At the GGA-PBEsol level, Cd2MgSTe2 (P3m1, No. 156) shows a lowest optical phonon at the zone centre (negative if imaginary) of 27.40 cm⁻¹.

According to rVV10, ordered MoS1.5Te0.5 (C2/m, No. 12) has a lowest optical phonon at the zone centre (negative if imaginary) of 22.97 cm⁻¹.

According to PET-OMAD-S (machine-learned potential), Sc3CP (Cmcm, No. 63) has a lowest optical phonon at the zone centre (negative if imaginary) of 153.0 cm⁻¹.

According to PET-MAD-S 1.6 (machine-learned potential), IrCa2Sr (Cmcm, No. 63) has a lowest optical phonon at the zone centre (negative if imaginary) of 51.93 cm⁻¹.

According to SevenNet-0 (machine-learned potential), AlCaSi (I41md, No. 109) has a lowest optical phonon at the zone centre (negative if imaginary) of 89.88 cm⁻¹.

At the SevenNet-l3i5 (machine-learned potential) level, CoZr3Si2 (Pnma, No. 62) shows a lowest optical phonon at the zone centre (negative if imaginary) of 72.56 cm⁻¹.

According to PET-OMat-S (machine-learned potential), LaCoIrGe2 (I-4m2) has a lowest optical phonon at the zone centre (negative if imaginary) of 105.3 cm⁻¹.

According to MACE-MPA-0 (machine-learned potential), SnBa2Te3 (P-3m1, No. 164) has a lowest optical phonon at the zone centre (negative if imaginary) of 10.22 cm⁻¹.

According to GGA-PBEsol, ZnSi2O5 (Cmcm, No. 63) has a lowest optical phonon at the zone centre (negative if imaginary) of 109.1 cm⁻¹.

At the GGA-PBEsol level, NiPdF2 (R-3m, No. 166) shows a lowest optical phonon at the zone centre (negative if imaginary) of 49.70 cm⁻¹.

According to MEAM (force field), Al2Ni3Co2 (C2/m, No. 12) has a lowest optical phonon at the zone centre (negative if imaginary) of 149.2 cm⁻¹.

At the SevenNet-l3i5 (machine-learned potential) level, YSc4Ir5 (P4/mmm) shows a lowest optical phonon at the zone centre (negative if imaginary) of 42.26 cm⁻¹.

According to GGA-PBEsol, CrV3 (P4/mmm, No. 123) has a lowest optical phonon at the zone centre (negative if imaginary) of 152.4 cm⁻¹.

According to GGA-PBEsol, Al4Cu3 (R3m, No. 160) has a lowest optical phonon at the zone centre (negative if imaginary) of 59.76 cm⁻¹.

According to EAM (force field), PdPt4Fe (P4/mmm, No. 123) has a lowest optical phonon at the zone centre (negative if imaginary) of 53.93 cm⁻¹.

According to GGA-PBEsol, Mo2WGe4Si2 (Fmm2, No. 42) has a lowest optical phonon at the zone centre (negative if imaginary) of 117.2 cm⁻¹.